Simulation summary

formula	theory	theoretical minimum vertical band gap [eV]	expt.
GaN (gallium nitride)	GW (G₀W₀@PBE)	2.542	band gap 3.5 eV (wurtzite, 300 K)